GaRuF6 in R-3, (10-14) surface, ending in F over F and GaRuF2, from the bulk band edges
functional: DFT (r2SCAN)
VBM depth below vacuum: 7.10 eV

NbAu3Te4 in #215, Dy at the Au position, defect formation energy minimized over growth conditions
functional: r2SCAN+rVV10 with HSE06 band edges
formation energy ΔEf with the Fermi level at the center of the bandgap: 2.74 eV

Zn2CaGe2 in #139, (001) slab, a half layer of Ca termination above Ge
functional: DFT (r2SCAN)
vacuum work function: 3.35 eV

MgSr in #221, (111) slab, Sr termination above Mg
functional: DFT (r2SCAN)
vacuum work function: 2.46 eV